DFT results

| Formula | Functional | Remark | Segregation energy relative to the same defect in bulk CoSi2 (negative = favourable) [eV] |
|---|---|---|---|
| diffusion of the Si self-interstitial along the Σ9 (221)[1-10] symmetric tilt grain boundary in fluorite CoSi2 | r2SCAN | not checked against measurements; the defect's lowest form includes an antisite, and might come apart | -0.19 |